First-principles data

Q: What does r2SCAN give for a crystal of GaSb with zinc doping of 10^19.95 per cm³, thermally annealed at 400 °C following 700 °C growth at anion share 0.7 under hydrogen at 10^−1 bar?
A: The common logarithm of the number of holes per cubic centimeter is 19.95, the log₁₀ of the concentration of compensating charges in cm⁻³ is 14.48 and the supersaturation expressed as a chemical potential difference is -0.614 eV.

Q: What does r2SCAN give for GaAs (dopant: Zn, doping density: 10^18/cm³, growth: 650 °C at anion share 0.5)?
A: The common logarithm of the number of holes per cubic centimeter is 17.94 and the supersaturation expressed as a chemical potential difference is -0.955 eV.